Compound & System & Theory & Remark & Reaction energy to the adsorbed products, relative to the separated reactants [eV] & Overall reaction energy, separated reactants to separated products [eV] & Energy required to desorb the gaseous product [eV] \\
\hline
amorphous HfO$_{2}$ with 6.7 OH sites per square nanometer on which Ru(PhEt)(Et-chd) has chemisorbed by Ru-O bond formation and H transfer from surface O-H to the Et-chd ligand & reaction Ru(PhEt)(Et-chd·H)* + H2 → Ru(Et-chd·H)(H2)* + PhEt (with further changes of bonds), 1.19 nm² supercell & rev-vdW-DF2//r2SCAN+rVV10 & not checked against measurements; one patch of a glass that a learned potential made; other bonds change too; the precursor's own reaction is doubtful & -0.02 & 0.01 & 0.03 \\